Calculated properties

[r²SCAN-D4/SMD//B3LYP-D4 with no outer waters] aqueous complex formation ([Co(H₂O)₆]^2+ + C₃H₆NO₃^- = [Co(C₃H₆NO₃)(H₂O)₄]^+ + 2 H₂O), ligand, in any protonation state: L-serinate (remark: the same calculation in ωB97M-V/SMD missed its lab check; the method's mean absolute error on like measurements is 8.8 log units): binding constant expressed as log10 K at 25 °C = 13.7
[PBEsol on HSE06 geometries] Si, N(Si), charge 0, spin 1/2, about C3v symmetry, nucleus: Si with 4 Si at 2.35 Å, 3.73 Å from the atom with the most spin, mean of 3 alike: Voronoi spin population of the atom = 0.034 electrons
[RPBE-D3//r²SCAN+rVV10] HfCp(NMe2)3 adsorbed on bare α-quartz SiO2(0001), closed by siloxane bridges, adsorbed as the whole molecule, 0.70 per square nanometre (remark: not checked against measurements): adsorption energy, defined as E(adsorbate/surface) − E(surface) − E(free adsorbate) = -0.68 eV
[ωB97M-V//ωB97X-D3(BJ)] gaseous RhF2Cl⁺, quartet, cation of: chlorodifluororhodium (remark: the doublet is spin-contaminated, so the true gap may differ much): electronic energy of the S = 1/2 state relative to the S = 3/2 state = 0.28 eV
[r²SCAN + T-matrix and Boltzmann transport] 4H-SiC (P6₃mc, hexagonal), Pb(C), 4H phase, 1×10^20 cm^-3 neutral defects on hexagonal C sites, average over crystal directions (remark: this method missed its lab check): lattice thermal conductivity at 300 K with a boundary scattering length of 20 nm = 24.0 W/m·K, lattice thermal conductivity at 300 K with a boundary scattering length of 100 nm = 49.7 W/m·K, lattice thermal conductivity at 300 K with a boundary scattering length of 1000 nm = 76.4 W/m·K
[r²SCAN+rVV10] NH₂/NH-terminated amorphous Si₃N₄ (4.3 NH₂/nm², 4.3 NH/nm²), reaction [C5H7O2]* + HfCpCl3 → Cl* + [C5H7O2]Hf(C5H5)Cl2 (HfCpCl3 = trichloro(cyclopentadienyl)hafnium) at a full inhibitor layer of acetylacetone (enol) (bound by Hacac + NH2* → C5H7O2* + NH3; 3.4 per nm²), lateral cell area: 1.16 nm² (remark: not checked against measurements; from a constrained structure, not a true saddle; its edge-sharing tetrahedra may be unusually reactive; one patch of a glass that a learned potential made; the slab has a lower form): apparent barrier (transition state vs. separated reactants) = 3.25 eV, activation energy from the adsorbed state = 4.41 eV
[r²SCAN-D4//ωB97X-D3(BJ)] unimolecular decomposition of MnH(CO)₂(g) to Mn(CO)₂(g) and H(g) (remark: not checked against measurements; a ground state's spin is unsure): D_0 = 1.95 eV
[a collision-limit estimate on ωB97M-V//PBE0-D3(BJ)] the gas-phase reaction [Al(SiH3)3]2 → 2 Al(SiH3)3 (remark: not checked against measurements): log10 k∞ (s⁻¹), upper bound, 200 °C = 9.0, log10 k∞ (s⁻¹), upper bound, 300 °C = 11.1, log10 k∞ (s⁻¹), upper bound, 400 °C = 12.6
[PBE0-D3(BJ)/SMD//B3LYP-D4 with no outer waters and a literature proton hydration energy] reaction [TaO(C₂H₄NO₂)(OH)₂(H₂O)](aq) ⇌ [TaO(C₂H₄NO₂)(OH)₃]⁻(aq) + H⁺(aq), ligand, in any protonation state: glycinate (remark: the same calculation in ωB97M-V/SMD missed its lab check; the method's mean absolute error on like measurements is 4.1 log units): negative base-10 logarithm of the acid dissociation constant at 25 °C = 7.2
[r²SCAN+rVV10] initially bare bixbyite In2O3(111), after replacing 10.1 O per nm² by 2 F each, 1.78 nm² cell (remark: a rebuilt layer, which a real surface needn't reach): mean QTAIM (Bader) atomic charge of added F bonded to 3 In = -0.77 e, average F-In distance for added F with 3 bonded In neighbors = 2.247 angstrom
[ωB97M-V/C-PCM//B3LYP-D4] reaction of H₃O⁺(aq) with the SiCN model cluster Si(NH₂)₃-NHSi(CH₃)₃ that hydrolyzes the Si–N bond, associative pathway, 3 additional explicit waters, etchant concentration 1 mol/L (remark: this method missed its lab check; in ωB97M-V/SMD it lies below a neighboring minimum, so is no barrier from that side): ΔG‡ of TS4 (H transfer) measured from the separated reactants at 25 °C = -33.5 kJ/mol
[harmonic transition-state theory on optB88-vdW//rev-vdW-DF2] reaction NH2* + O* → NH* + OH* on Ni/Si-terminated NiSi(010) (axes b < a < c) (remark: the same calculation in rev-vdW-DF2 missed its lab check on barriers): 200 °C forward rate constant per site at unit coverages, log10(k/s⁻¹) = 3.1, 300 °C forward rate constant per site at unit coverages, log10(k/s⁻¹) = 4.8, 400 °C forward rate constant per site at unit coverages, log10(k/s⁻¹) = 6.0, 300 °C reverse rate constant per site at unit coverages, log10(k/s⁻¹) = 5.9
[PBEsol ΔSCF on HSE06 geometries] amorphous Al₂O₃ with an amorphous HfO₂ overlayer, Hf atom (bonded to 6 O at 2.02 to 2.54 Å; 2.1 Å from the defect's centre; 4.7 Å into the amorphous HfO2 from the interface) at an O vacancy (charge +1; spin moment 1 μB; 3.1 Å into the amorphous HfO2 from the interface) in a stack (remark: atoms' shifts narrowly missed their lab check; one small model of the interface; the frozen core made Hf's shifts 21% too large in test molecules): hafnium 4f chemical shift excluding final-state screening, referred to the average photoemission line inside the amorphous HfO₂ film without the defect = 0.51 eV
[ωB97M-V//ωB97X-D3(BJ)] gaseous NiI(NH2), name: amidoiodonickel: I 5p contribution to the hole orbital after ionisation without geometry relaxation = 93 %, Ni 3d contribution to the hole orbital after ionisation without geometry relaxation = 6 %, √⟨r²⟩ of the orbital emptied upon vertical ionization = 1.6 angstrom
[HSE06 on r²SCAN geometries] InGaZnO₄ (amorphous, quench rate = 3 K/ps), O atom (bonded to 1 Ga and 3 Zn at 1.95 to 2.02 Å), defect-free, melt-quenched sample 4 (remark: such values missed their lab check; a learned potential made the glass; the sign means little, as η is near 1): ¹⁷O QCC (C_Q) = 2.20 MHz
[r²SCAN] HfSiO4 (I41/amd), N on O's site, charge -1, Cs symmetry, local vibrational mode: the 2nd highest of 2, in a phonon gap (remark: may lie within the host's longitudinal optical band): proportion of the vibrational mode's kinetic energy localised on the nitrogen of the defect = 0.28, fractional contribution to the mode kinetic energy from a Si neighbour 1.65 Å away from the N of the defect = 0.18, angle of the mode eigenvector to the crystallographic c axis at the defect's nitrogen atom = 46 °